First-principles data

- Zr5PbB8Bi (P3m1): r²SCAN+rVV10 E_f -0.88 eV atom⁻¹
- Bi5 Cl1 Mo1 Na6 Rb11 (#157): r²SCAN+rVV10 E_f -0.36 eV atom⁻¹
- Al2 Ir2 Pt1 Sb1 Ta3 (#119): r²SCANh E_f -0.81 eV atom⁻¹
- antifluorite Rb2O: r2SCAN meta-GGA E_f -1.06 eV atom⁻¹ [lab value: formation enthalpy = -78.9 kcal/mol (marked doubtful in source)]
- O2 Rb1 Ti1 (#166): DFT-LDA E_f -2.60 eV atom⁻¹
- HfB2O5 (P21/c): r2SCAN meta-GGA E_f -3.04 eV atom⁻¹
- Ba3 Bi1 O5 (#12): r2SCAN meta-GGA E_f -2.33 eV atom⁻¹
- Fe4 Sc1 Ta1 (#187): r2SCAN meta-GGA E_f -0.12 eV atom⁻¹
- As1 Cs4 S3 Ta1 (#4): HSE06+D3 E_f -1.18 eV atom⁻¹
- Si2 Te3 (#147): HSE06 hybrid DFT E_f -0.15 eV atom⁻¹ [lab value: Si2 Te3 (P-31c): formation enthalpy = -18.6 kcal/mol, or -0.161 eV/atom (298 K)]
- La1 O4 V1 (#88): r²SCAN+rVV10 E_f -3.31 eV atom⁻¹
- Ag1 Pt2 S2 Se1 (#12): r²SCAN+rVV10 E_f -0.39 eV atom⁻¹
- V32N3 (P2/m): r2SCAN meta-GGA E_f -0.29 eV atom⁻¹
- B2 Hf1 Tl1 Zr1 (#164): r2SCAN meta-GGA E_f -0.61 eV atom⁻¹
- Cs2PtIn4 (I4/mmm): r²SCAN+rVV10 E_f -0.21 eV atom⁻¹
- Ba1 F5 I1 Sr2 (#129): r2SCAN meta-GGA E_f -3.85 eV atom⁻¹